Simulation summary

When monoclinic Sr$_{5}$P$_{8}$ [No. 12] is calculated with GW (G0W0@r2SCAN), the computed smallest direct band-gap energy E$_{g}$,dir is 2.17 eV, the quasiparticle weight at the valence band maximum is 0.75, the quasiparticle weight at the conduction band minimum is 0.77, the computed fundamental gap including spin–orbit effects is 2.10 eV and the computed smallest direct gap including spin–orbit coupling (SOC) is 2.17 eV.
We ran DFT-r2SCAN on cubic AmYBa$_{2}$O$_{6}$ [No. 225] and found that its computed smallest direct band-gap energy E$_{g}$,dir is 1.77 eV and its computed fundamental gap including spin–orbit effects is 1.45 eV.
When monoclinic USc$_{2}$Li$_{2}$Se$_{6}$ [No. 12] is calculated with DFT-HSE06, the computed smallest direct band-gap energy E$_{g}$,dir is 2.20 eV.
We ran DFT-HSE06 on C6H6N4Ni [Pbcn] and found that its computed smallest direct band-gap energy E$_{g}$,dir is 4.37 eV and its computed fundamental gap including spin–orbit effects is 4.25 eV.
When rhombohedral AcMoB$_{2}$O$_{6}$ [No. 148] is calculated with DFT-HSE06, the computed smallest direct band-gap energy E$_{g}$,dir is 4.19 eV.
We ran DFT-HSE06 on orthorhombic CuYBaTe$_{2}$Se [No. 63] and found that its computed smallest direct band-gap energy E$_{g}$,dir is 1.73 eV, its computed fundamental gap including spin–orbit effects is 1.06 eV and its computed smallest direct gap including spin–orbit coupling (SOC) is 1.58 eV.
We ran DFT-HSE06 on K2Be3Se4 [P2/c] and found that its computed smallest direct band-gap energy E$_{g}$,dir is 4.01 eV and its computed fundamental gap including spin–orbit effects is 3.87 eV.
When monoclinic CaAg$_{3}$O$_{13}$P$_{3}$ [No. 11] is calculated with DFT-HSE06, the computed smallest direct band-gap energy E$_{g}$,dir is 0.97 eV.